Calculated properties

[optB88-vdW//rev-vdW-DF2] reaction cyclo[CCHCHCHCH]* → CHCHCHCHC* on Si-terminated tetragonal MoSi2(112) (remark: not checked against measurements; the surface itself rearranges): reaction energy (each species adsorbed separately) = -0.37 eV
[r²SCAN+rVV10] otherwise H-terminated Si(001)-2×1, band of the Ge-Si stretch of SiH2 bonded to C and Ge (one mode per cell) at the reacting site after the step SiH3CH3(g) → SiH2CH3* + H* (at the two atoms of one dimer (bare Ge and bare Ge)), in-plane cell area of 2.4 nm² (remark: the product may have lower forms): harmonic wavenumber = 344 cm-1, harmonic wavenumber with D in place of H = 332 cm-1
[HSE06-D3(BJ) on r²SCAN+rVV10 geometries] an antiparallel bilayer of ZrSe2 in AbC CbA stacking, under a vertical pressure of 4 GPa, sites lettered from the bottom, anions in capitals (remark: not checked against measurements; sensitive to the layer spacing, which this method didn't relax): energy (enthalpy) relative to AbC AcB stacking = 264.99 meV per unit cell
[hybrid DFT (HSE06)] zincblende SiC, carbon-site boron, 3C polytype, charge +1, spin 1, about C3v symmetry, nucleus: Si with 3 C at 1.89 Å and 1 B at 1.93 Å, 1.93 Å from the atom with the most spin (remark: the ground state is unsure; the isotropic part lacks core polarization): isotropic ²⁹Si hyperfine coupling a = 19.7 MHz, axial ²⁹Si hyperfine coupling b (A∥ = a + 2b) = 0.55 MHz